Q: What does GGA-PBE give for the CuPt-ordered In$_{0.5}$Ga$_{0.5}$Sb (11$\bar{2}$0) surface (4.5 Å thick)?
A: The electron affinity is 3.8 eV.

Task: estimate the HSE result for the B8 MgTe (10$\bar{1}$0) surface (18.1 Å thick).
Answer: electron affinity 4.3 eV

Task: estimate the rev-vdW-DF2 result for a free-standing 2D crystal of MoW$_2$S$_4$Se$_2$ (Cm, No. 8) (1-layer).
Answer: electron affinity 4.0 eV

Q: What does rVV10 give for the matlockite-type SrFBr (100) surface (P4/nmm, No. 129) (6.3 Å thick)?
A: The electron affinity is 2.0 eV.

Task: estimate the GGA-PBEsol result for the ordered GaAs$_{0.4}$Sb$_{0.6}$ (11$\bar{2}$0) surface (R3m, No. 160) (8.5 Å thick).
Answer: electron affinity 3.9 eV

Q: What does HSE give for a free-standing 2D crystal of Sb$_2$Se$_3$ (Pnma, No. 62) (1-layer)?
A: The electron affinity is 4.2 eV.
In the lab, Sb2Se3 (Pnma) shows an electron affinity of 4.15 eV.

Task: estimate the optB86b-vdW result for the (110) surface of cristobalite-like GeSe2 (I-42d) (6.1 Å film).
Answer: electron affinity 4.4 eV

Q: What does PW91 give for the (10$\bar{1}$0) surface of quartz (SiO$_2$) (P3$_1$21, No. 152) (10.0 Å thick)?
A: The electron affinity is 4.1 eV.
Measurements on SiO2 (amorphous) find an electron affinity of 0.9 eV (300 K, approximate).